- Al5Cu3 in Amm2, No. 38: HISS volume 14.3 Å³ per atom
- In5GaP6 in P-4m2: r2SCAN volume 24.8 Å³ per atom